According to HSE06 on r2SCAN geometries, an O atom (neighbours Ga at 1.80 Å (which has 4 O), In at 2.16 Å (5 O), In at 2.25 Å (4 O); 3.26 Å from the defect) at an O vacancy (charge +1; the missing O was bonded to 1 In and 2 Zn; nearest metals In at 1.9 Å, Zn at 2.4 Å, Zn at 2.7 Å, Ga at 3.2 Å and Ga at 3.4 Å) in low-density a-InGaZnO₄ (ρ = 4.75 g/cm³) (remark: not checked against measurements; a learned potential made the glass; this form is never the stable one in HSE06) has a contact hyperfine parameter for O-17 of -65.6 MHz, a principal ¹⁷O hyperfine coupling constant of smallest magnitude of -53.8 MHz, an intermediate-magnitude principal component of the oxygen-17 hyperfine interaction of -54.2 MHz and an oxygen-17 principal hyperfine parameter A of largest magnitude of -88.9 MHz.